{"compound": "lone tin adatom on suspended monolayer graphene with a subnanometre one-ring pore (six C atoms removed) whose 6 edge atoms are each capped by one fluorine atom", "method": "rev-vdW-DF2 on r2SCAN+rVV10 geometries", "remark": "the same calculation in r2SCAN+rVV10 missed its lab check; a lower state that displaces an atom of the sheet isn't counted", "−ΔE_ads at the most stable site, relative to the free atom [eV]": 0.61, "energy change from an adatom on the pristine sheet to the most stable site [eV]": -0.14}
{"compound": "V adatom on a free-standing 1H-WS2 monolayer containing a single top-layer S vacancy", "method": "RPBE on r2SCAN+rVV10 geometries", "remark": "the same calculation in r2SCAN+rVV10 missed its lab check", "−ΔE_ads at the most stable site, relative to the free atom [eV]": 3.34, "energy at the penetration transition state, referenced to the free atom [eV]": 1.06, "energy change from an adatom on the pristine sheet to the most stable site [eV]": -1.80, "energy of the penetration transition state referenced to the adatom on the pristine sheet [eV]": 2.61}
{"compound": "cubic aluminum", "space_group": "Fm-3m", "system": "complex of substitutional Si_Al with off-centre F_Al, 3.27 Å pair in a 108-site cell, parent sites 3.99 Å apart, 2 host atoms common to both first shells, F–Al coordination number 3", "method": "PBEsol on rescaled r2SCAN geometries", "remark": "the same calculation in r2SCAN missed its lab check on indium's pairs in Cu and Ag; takes r2SCAN's k-mesh correction, which is too large for this functional; may include binding to the vacancy beside F", "E_bind (> 0 attractive, < 0 repulsive) [eV]": -0.004}
{"compound": "one Sb atom on free-standing monolayer 1H-MoS2 with a vacancy of one Mo and all its six S neighbours", "method": "r2SCAN+rVV10", "remark": "this method missed its lab check; the empty opening is metastable", "−ΔE_ads at the most stable site, relative to the free atom [eV]": 6.92, "ΔE at the most stable site vs. bulk Sb [eV]": -4.13, "energy change from an adatom on the pristine sheet to the most stable site [eV]": -6.64}
{"compound": "Li single atom on defective free-standing 1H-MoSe2 monolayer with a four-atom vacancy (1 Mo + 3 neighbouring Se) cut from the upper side", "method": "HSE06+rVV10 on r2SCAN+rVV10 geometries", "remark": "the same calculation in r2SCAN+rVV10 missed its lab check", "−ΔE_ads at the most stable site, relative to the free atom [eV]": 2.91, "energy at the penetration transition state, referenced to the free atom [eV]": -2.63, "energy change from an adatom on the pristine sheet to the most stable site [eV]": -1.28, "energy of the penetration transition state referenced to the adatom on the pristine sheet [eV]": -1.00}
{"compound": "one Ga atom on free-standing pristine monolayer 1T-TiS2", "method": "RPBE on r2SCAN+rVV10 geometries", "remark": "the same calculation in r2SCAN+rVV10 missed its lab check", "−ΔE_ads at the most stable site, relative to the free atom [eV]": 2.47, "energy at the penetration transition state, referenced to the free atom [eV]": 0.75}
{"compound": "Cr single atom on suspended monolayer h-BN with a single V_B defect", "method": "RPBE on r2SCAN+rVV10 geometries", "remark": "the same calculation in r2SCAN+rVV10 missed its lab check", "−ΔE_ads at the most stable site, relative to the free atom [eV]": 8.67, "energy at the penetration transition state, referenced to the free atom [eV]": -7.22, "energy change from an adatom on the pristine sheet to the most stable site [eV]": -8.80, "energy of the penetration transition state referenced to the adatom on the pristine sheet [eV]": -7.35}
{"compound": "single hydrogen atom on a suspended graphene membrane with one carbon atom missing", "method": "rev-vdW-DF2 on r2SCAN+rVV10 geometries", "remark": "barely checked against measurements", "energy required to remove the atom from its most stable site to the free-atom state [eV]": 4.47, "energy relative to ½ H2 (at its deepest site) [eV]": -2.05, "energy relative to an adatom on the pristine sheet (at its deepest site) [eV]": -3.53}
{"compound": "cubic copper", "space_group": "Fm-3m", "system": "Cl-S complex formed by replacing two Cu atoms with one Cl and one S, 108-site cell, d_pair = 4.62 Å, site-to-site distance 4.37 Å, 2 host neighbors in common", "method": "PBEsol on rescaled r2SCAN geometries", "remark": "the same calculation in r2SCAN missed its lab check on indium's pairs in Cu and Ag; the interaction reaches far, so further shells and periodic images may matter", "E_bind (> 0 attractive, < 0 repulsive) [eV]": -0.058}
{"compound": "lone Pd atom on a substrate-free pristine 1T-TiS2 single layer", "method": "RPBE on r2SCAN+rVV10 geometries", "remark": "the same calculation in r2SCAN+rVV10 missed its lab check", "−ΔE_ads at the most stable site, relative to the free atom [eV]": 2.51, "energy at the penetration transition state, referenced to the free atom [eV]": -0.24}
{"compound": "Pd adatom on a free-standing 1H-MoSe2 monolayer containing a single top-layer Se vacancy", "method": "RPBE on r2SCAN+rVV10 geometries", "remark": "the same calculation in r2SCAN+rVV10 missed its lab check", "−ΔE_ads at the most stable site, relative to the free atom [eV]": 3.27, "energy at the penetration transition state, referenced to the free atom [eV]": 1.68, "energy change from an adatom on the pristine sheet to the most stable site [eV]": -1.88, "energy of the penetration transition state referenced to the adatom on the pristine sheet [eV]": 3.07}
{"compound": "single Au atom on freestanding monolayer 1H-TaS2 with an O_S substitutional defect in the upper face", "method": "r2SCAN+rVV10 on rev-vdW-DF2 geometries", "remark": "this method missed its lab check; noisy, as this method makes the sheet falsely magnetic", "−ΔE_ads at the most stable site, relative to the free atom [eV]": 1.87, "energy at the penetration transition state, referenced to the free atom [eV]": 1.12, "energy change from an adatom on the pristine sheet to the most stable site [eV]": -0.16, "energy of the penetration transition state referenced to the adatom on the pristine sheet [eV]": 2.83}
{"compound": "Cd adatom on a free-standing 1H-WSe2 monolayer containing a single top-layer Se vacancy", "method": "RPBE on r2SCAN+rVV10 geometries", "remark": "the same calculation in r2SCAN+rVV10 missed its lab check", "−ΔE_ads at the most stable site, relative to the free atom [eV]": -0.86, "energy at the penetration transition state, referenced to the free atom [eV]": 6.04, "energy change from an adatom on the pristine sheet to the most stable site [eV]": 0.71, "energy of the penetration transition state referenced to the adatom on the pristine sheet [eV]": 5.89}
{"compound": "one Ru atom on free-standing graphene with a trivacancy", "method": "HSE06+rVV10 on r2SCAN+rVV10 geometries", "remark": "the same calculation in r2SCAN+rVV10 missed its lab check", "−ΔE_ads at the most stable site, relative to the free atom [eV]": 7.69, "energy at the penetration transition state, referenced to the free atom [eV]": -7.60, "energy change from an adatom on the pristine sheet to the most stable site [eV]": -6.33, "energy of the penetration transition state referenced to the adatom on the pristine sheet [eV]": -6.24}
{"compound": "one Sn atom on free-standing pristine monolayer 1H-MoTe2", "method": "rev-vdW-DF2 on r2SCAN+rVV10 geometries", "remark": "the same calculation in r2SCAN+rVV10 missed its lab check; a lower state that displaces an atom of the sheet isn't counted", "−ΔE_ads at the most stable site, relative to the free atom [eV]": 1.17}
{"compound": "single Ta atom on freestanding monolayer 1H-MoSe2 with an O_Se substitutional defect in the upper face", "method": "rev-vdW-DF2 on r2SCAN+rVV10 geometries", "remark": "the same calculation in r2SCAN+rVV10 missed its lab check; the atom pulls one of the sheet's from its place; a lower state that displaces an atom of the sheet isn't counted", "−ΔE_ads at the most stable site, relative to the free atom [eV]": 5.37, "energy change from an adatom on the pristine sheet to the most stable site [eV]": -3.03}
{"compound": "one Ga atom on free-standing graphene with a six-atom hole (one ring) whose 6 rim atoms each carry one H", "method": "RPBE on r2SCAN+rVV10 geometries", "remark": "the same calculation in r2SCAN+rVV10 missed its lab check", "−ΔE_ads at the most stable site, relative to the free atom [eV]": 0.67, "energy at the penetration transition state, referenced to the free atom [eV]": 1.10, "energy change from an adatom on the pristine sheet to the most stable site [eV]": -0.19, "energy of the penetration transition state referenced to the adatom on the pristine sheet [eV]": 1.58}
{"compound": "one Al atom on free-standing monolayer 1H-MoS2 with O in place of both S atoms of one column", "method": "RPBE on r2SCAN+rVV10 geometries", "remark": "the same calculation in r2SCAN+rVV10 missed its lab check", "−ΔE_ads at the most stable site, relative to the free atom [eV]": 1.55, "energy at the penetration transition state, referenced to the free atom [eV]": 2.21, "energy change from an adatom on the pristine sheet to the most stable site [eV]": -0.56, "energy of the penetration transition state referenced to the adatom on the pristine sheet [eV]": 3.20}
{"compound": "Sb adatom on free-standing 1H-WS2 monolayer with a W monovacancy", "method": "RPBE on r2SCAN+rVV10 geometries", "remark": "the same calculation in r2SCAN+rVV10 missed its lab check", "−ΔE_ads at the most stable site, relative to the free atom [eV]": 2.58, "energy at the penetration transition state, referenced to the free atom [eV]": -0.32, "energy change from an adatom on the pristine sheet to the most stable site [eV]": -2.68, "energy of the penetration transition state referenced to the adatom on the pristine sheet [eV]": -0.41}
{"compound": "one Ru adatom on free-standing monolayer 1H-MoS2 with two S vacancies, one per face at the closest possible separation, under 2% biaxial tensile strain", "method": "rev-vdW-DF2 on r2SCAN+rVV10 geometries", "remark": "the same calculation in r2SCAN+rVV10 missed its lab check", "−ΔE_ads at the most stable site, relative to the free atom [eV]": 5.10, "energy at the penetration transition state, referenced to the free atom [eV]": -3.82, "energy change from an adatom on the pristine sheet to the most stable site [eV]": -1.81, "energy of the penetration transition state referenced to the adatom on the pristine sheet [eV]": -0.53}
{"compound": "Mn single atom + 21.8° 5/7 tilt GB (N-N bonds) in free-standing h-BN monolayer", "method": "r2SCAN+rVV10", "remark": "this method missed its lab check", "−ΔE_ads at the most stable site, relative to the free atom [eV]": 1.13, "energy at the penetration transition state, referenced to the free atom [eV]": 0.73, "ΔE at the most stable site vs. bulk Mn [eV]": 2.32, "transition-state energy of through-layer migration, bulk manganese as reference [eV]": 4.18, "energy change from an adatom on the pristine sheet to the most stable site [eV]": -0.96, "energy of the penetration transition state referenced to the adatom on the pristine sheet [eV]": 0.89}
{"compound": "single Pb atom on freestanding 1H-WS2 monolayer with two adjacent S column vacancies (four S atoms missing)", "method": "r2SCAN+rVV10", "remark": "this method missed its lab check", "−ΔE_ads at the most stable site, relative to the free atom [eV]": 3.29, "energy at the penetration transition state, referenced to the free atom [eV]": 1.05, "ΔE at the most stable site vs. bulk Pb [eV]": -0.18, "transition-state energy of through-layer migration, bulk lead as reference [eV]": 4.15, "energy change from an adatom on the pristine sheet to the most stable site [eV]": -2.34, "energy of the penetration transition state referenced to the adatom on the pristine sheet [eV]": 2.00}
{"compound": "one Ag atom on free-standing graphene with a single C vacancy under 6% biaxial tensile strain", "method": "rev-vdW-DF2 on r2SCAN+rVV10 geometries", "remark": "the same calculation in r2SCAN+rVV10 missed its lab check", "−ΔE_ads at the most stable site, relative to the free atom [eV]": 3.01, "energy at the penetration transition state, referenced to the free atom [eV]": -1.81, "energy change from an adatom on the pristine sheet to the most stable site [eV]": -2.79, "energy of the penetration transition state referenced to the adatom on the pristine sheet [eV]": -1.59}
{"compound": "Co adatom on a free-standing 1H-WS2 monolayer containing a single top-layer S vacancy", "method": "HSE06+rVV10 on r2SCAN+rVV10 geometries", "remark": "the same calculation in r2SCAN+rVV10 missed its lab check", "−ΔE_ads at the most stable site, relative to the free atom [eV]": 3.13, "energy at the penetration transition state, referenced to the free atom [eV]": 1.74, "energy change from an adatom on the pristine sheet to the most stable site [eV]": -2.00, "energy of the penetration transition state referenced to the adatom on the pristine sheet [eV]": 2.87}
{"compound": "Cs adatom on a free-standing 1H-WSe2 monolayer containing a single top-layer Se vacancy", "method": "r2SCAN+rVV10", "remark": "this method missed its lab check", "−ΔE_ads at the most stable site, relative to the free atom [eV]": 2.68, "energy at the penetration transition state, referenced to the free atom [eV]": 7.93, "ΔE at the most stable site vs. bulk Cs [eV]": -1.90, "transition-state energy of through-layer migration, bulk cesium as reference [eV]": 8.71, "energy change from an adatom on the pristine sheet to the most stable site [eV]": -1.22, "energy of the penetration transition state referenced to the adatom on the pristine sheet [eV]": 9.39}
{"compound": "one Cu atom on free-standing pristine monolayer 1H-MoS2, at 6% biaxial tension", "method": "RPBE on r2SCAN+rVV10 geometries", "remark": "the same calculation in r2SCAN+rVV10 missed its lab check", "−ΔE_ads at the most stable site, relative to the free atom [eV]": 1.37, "energy at the penetration transition state, referenced to the free atom [eV]": 1.01}
{"compound": "one Ga atom on free-standing pristine monolayer 1T-ZrS2", "method": "rev-vdW-DF2 on r2SCAN+rVV10 geometries", "remark": "the same calculation in r2SCAN+rVV10 missed its lab check", "−ΔE_ads at the most stable site, relative to the free atom [eV]": 2.52}
{"compound": "one K atom on suspended single-layer 1T-SnS2 with a closest-spaced pair of V_S, one per face", "method": "rev-vdW-DF2 on r2SCAN+rVV10 geometries", "remark": "the same calculation in r2SCAN+rVV10 missed its lab check", "−ΔE_ads at the most stable site, relative to the free atom [eV]": 2.60, "energy change from an adatom on the pristine sheet to the most stable site [eV]": 0.05}
{"compound": "one Al atom on suspended single-layer 1T-PtSe2 with a closest-spaced pair of V_Se, one per face", "method": "RPBE on r2SCAN+rVV10 geometries", "remark": "the same calculation in r2SCAN+rVV10 missed its lab check", "−ΔE_ads at the most stable site, relative to the free atom [eV]": 4.00, "energy at the penetration transition state, referenced to the free atom [eV]": -3.27, "energy change from an adatom on the pristine sheet to the most stable site [eV]": -2.55, "energy of the penetration transition state referenced to the adatom on the pristine sheet [eV]": -1.82}
{"compound": "single Cu atom on freestanding graphene with a divacancy whose 4 edge carbons each bind a single H", "method": "RPBE on r2SCAN+rVV10 geometries", "remark": "the same calculation in r2SCAN+rVV10 missed its lab check", "−ΔE_ads at the most stable site, relative to the free atom [eV]": 0.38, "energy at the penetration transition state, referenced to the free atom [eV]": 0.75, "energy change from an adatom on the pristine sheet to the most stable site [eV]": -0.48, "energy of the penetration transition state referenced to the adatom on the pristine sheet [eV]": 0.64}
{"compound": "single Zn atom on free-standing graphene with a V4 pore formed by removing a C atom together with its three nearest neighbours, 6 rim atoms each capped by one H", "method": "HSE06+rVV10 on r2SCAN+rVV10 geometries", "remark": "the same calculation in r2SCAN+rVV10 missed its lab check", "−ΔE_ads at the most stable site, relative to the free atom [eV]": 0.19, "energy at the penetration transition state, referenced to the free atom [eV]": 1.42, "energy change from an adatom on the pristine sheet to the most stable site [eV]": -0.03, "energy of the penetration transition state referenced to the adatom on the pristine sheet [eV]": 1.57}
{"compound": "Nb on free-standing graphene with an O_4 divacancy (O substituting rim carbons)", "method": "HSE06+rVV10 on r2SCAN+rVV10 geometries", "remark": "the same calculation in r2SCAN+rVV10 missed its lab check; a lower state that displaces an atom of the sheet isn't counted", "−ΔE_ads at the most stable site, relative to the free atom [eV]": 4.06, "energy change from an adatom on the pristine sheet to the most stable site [eV]": -2.86}